{"formula": "Y2Ni4PtAs3", "sg": "P-4m2", "xc": "DFT-r2SCAN", "volume [Å³/atom]": 15.9}
{"formula": "Ba3Au2Zn", "sg": "Pnma", "xc": "DFT-r2SCAN", "volume [Å³/atom]": 34.7}
{"formula": "CsRa2Cr2F11", "sg": "I4/mmm", "xc": "r2SCAN+U", "volume [Å³/atom]": 18.1}
{"formula": "Ba2SrZn2", "sg": "P4/mbm", "xc": "DFT-r2SCAN", "volume [Å³/atom]": 38.8}
{"formula": "C10H14ClN5O4", "sg": "P21/m", "xc": "r2SCAN+rVV10", "volume [Å³/atom]": 9.1}
{"formula": "In2SiTe", "sg": "I-42d", "xc": "r2SCAN+rVV10", "volume [Å³/atom]": 31.5}
{"formula": "Cu3Au12Zn", "sg": "P4/mmm", "xc": "DFT-r2SCAN", "volume [Å³/atom]": 16.2}
{"formula": "CsTlOs2O8", "sg": "P-1", "xc": "r2SCAN+rVV10", "volume [Å³/atom]": 16.6}
{"formula": "RbKOs2O8", "sg": "I-4m2", "xc": "DFT-r2SCAN", "volume [Å³/atom]": 20.3}
{"formula": "IrZnIn", "sg": "Pmmm", "xc": "DFT-r2SCAN", "volume [Å³/atom]": 19.0}
{"formula": "BaCa2ZnSe4", "sg": "Cmcm", "xc": "r2SCAN+rVV10", "volume [Å³/atom]": 27.0}
{"formula": "cubic Laves phase CaNi2", "xc": "DFT-r2SCAN", "volume [Å³/atom]": 15.0}
{"formula": "Th3MoN6", "sg": "Cmc21", "xc": "DFT-r2SCAN", "volume [Å³/atom]": 16.1}
{"formula": "YInSe3", "sg": "R3m", "xc": "r2SCAN+rVV10", "volume [Å³/atom]": 28.6}
{"formula": "Ca5Cu2Cd", "sg": "I4/mcm", "xc": "DFT-r2SCAN", "volume [Å³/atom]": 28.7}
{"formula": "Rb3Fe2S4", "sg": "Pnma", "xc": "r2SCAN+rVV10", "volume [Å³/atom]": 26.8}